DFT results

Q: What does r²SCAN give for chalcopyrite CuInSe2?
A: The ΔEf is -0.56 eV per atom.
In experiments on it, the formation enthalpy is -200 kJ/mol.